| Compound | Symmetry | Case | Theory | Remark | Applied uniaxial stress (σ > 0 for tension) [GPa] |
|---|---|---|---|---|---|
| tetragonal CoNi6Cu | P4/mmm | +0.8% uniaxial strain along [001] | GGA-PBEsol | doubtful | 1.493 |
| beta-germanium nitride | P6_3/m | -2.25% uniaxial strain along [1-100] | GGA-PBEsol | - | -4.553 |